DFT results

| compound | space group | case | functional | result | experiment |
|---|---|---|---|---|---|
| MnRu$_{15}$ZnGe$_{15}$ | R3 | - | r2SCANh | volume 14 Å³ per atom | - |
| Ba$_2$ZnAlF$_9$ | Pnma | - | HSE06 | calculated least direct gap 8.36 eV | - |
| MgMnSiO4 | Pnma | element: Mn | PBEsol+U+V | mean U by linear response 6.29 eV; mean V to the ligands by linear response 0.78 eV; d share of the valence-band top by PBEsol+U+V 29 % | - |
| monoclinic GaAlO3 | C2/m | - | r2SCAN+rVV10 | bulk modulus 196 GPa | - |
| MgZnSeS | P3m1 | - | DD-r2SCANH with spin-orbit coupling | calculated band gap 3.7 eV | - |
| Li2Ag8Pb5Mg5S20 | I-4 | - | r²SCAN | bulk modulus 49 GPa | - |
| orthorhombic palladium diselenide | - | - | r2SCAN+rVV10 | shear modulus 22 GPa; Young's modulus 58 GPa | - |
| boron subarsenide | R$\bar{3}$m | - | r²SCAN | density 3.59 g/cm³; energy above competing phases -180 meV/atom | density = 3.58 g/cm³ (rhombohedral) |
| RbTm$_5$S$_8$ | C2/m | - | r2SCAN+rVV10 | density 5.56 g/cm³; energy above competing phases 8 meV/atom | - |
| Ga$_2$Ge$_2$O$_7$ | C2/m | - | PBEsol | formation energy -1.7 eV per atom | - |
| FeCoPd$_{10}$ | P3m1 | - | r²SCAN | magnetic moment 0.8 μB per atom | - |
| K$_3$NaO | Pm$\bar{3}$m | - | r²SCAN | calculated band gap 0.0 eV | - |
| TiNiGe | Pnma | - | r²SCAN | bulk modulus 172 GPa | - |
| YCo$_3$O$_6$ | C2/m | - | r²SCAN | magnetic moment 0.0 μB per atom | - |
| BaAl$_2$C$_2$ | Amm2 | - | r²SCAN | magnetic moment 0.0 μB per atom | - |
| Ca$_5$Al$_6$V$_4$O$_{24}$ | I4$_1$22 | - | HSE06 | formation energy -3.0 eV per atom | - |
| Tl$_2$Ta$_2$O$_7$ | Imma | - | HSE06 | calculated least direct gap 0.65 eV; calculated band gap with spin-orbit coupling 0.59 eV | - |
| Y8Rh3Pd21 | P4/mmm | - | r²SCAN | shear modulus 58 GPa; Young's modulus 153 GPa | - |
| Ni$_7$Ge$_3$ | C2/m | - | r²SCAN | formation energy -0.2 eV per atom | - |
| CaLa$_2$O$_2$F$_4$ | I4/mmm | - | r2SCAN+rVV10 | volume 15 Å³ per atom | - |
| Ag$_2$GaAlO$_4$ | P$\bar{3}$m1 | - | r²SCAN | density 6.80 g/cm³; energy above competing phases 8 meV/atom; cohesive energy 4.74 eV/atom | - |
| AcS | Fm$\bar{3}$m | - | r2SCAN+rVV10 | bulk modulus 82 GPa | - |
| PtGaSi | F-43m | - | r²SCAN | density 9.74 g/cm³; energy above competing phases 26 meV/atom; cohesive energy 4.94 eV/atom; states at Fermi level 0.34 per eV per atom | - |
| PbZn(BO$_3$)$_2$ | R$\bar{3}$ | - | r2SCAN+rVV10 | volume 10 Å³ per atom | - |